DFT results

With DFT-r2SCAN, we obtain for substitutional Cu on the Sc site at the Σ5 (210)[001] symmetric tilt grain boundary in L1₂-ordered Al3Sc (1.12 nm² per solute atom) (remark: not checked against measurements) a change in ideal work of separation per segregant atom, Rice-Wang thermodynamic model, segregant remaining at its as-fractured site (negative if embrittling) of 0.50 eV, a change in work of separation per area, solute retained at the site exposed by cleavage of 0.07 J m⁻² and a FS segregation energy of the solute from a substitutional site in bulk Al3Sc, solute remaining at the site exposed by cleavage (negative = bound) of -0.74 eV.